Calculated properties

Task: estimate the SevenNet-0 (machine-learned potential) result for AgF₂Li in No. 194.
Answer: relative energy vs. the Cm polymorph -15.67 meV/atom

Task: estimate the PBE result for Se₄SnTa in No. 164 (remark: doubtful: it includes the strain energy of another functional's geometry).
Answer: E_f -0.49 eV/atom

Task: estimate the r²SCAN result for O₃Y₂ in No. 60.
Answer: conduction-band effective mass 1.16 mₑ

Q: What does PBE give for GeHfO₄ in No. 14?
A: The transverse elastic wave velocity in the polycrystal is 3.703 km s⁻¹ and the Debye temperature from elastic wave velocities is 549.1 K.